triclinic bismuth diselenide (BiSe2) (No. 2), at 3 gigapascals by HSE06+D3(BJ) → conduction-band effective mass 0.13 m₀
Ir2Ni (P-3m1), +1.5% biaxial strain in the (11-20) plane by MACE-MPA-0 (machine-learned potential) → atomic volume 13.8 Å^3/atom
monoclinic Nb2CaS6 (No. 12), -3% uniaxial deformation along [100], cell otherwise fixed by TASK → calculated min. direct gap 1.459 eV
tetragonal ordered Ga0.8Al0.2P (No. 119) by DFT-PBEsol → strong-absorption onset (α = 10 μm⁻¹) 2.660 eV, 589 nm reflectivity 33.97 %, refractive index n (λ = 589 nm) 3.793, k (589 nm) 0.052, k (193 nm) 2.756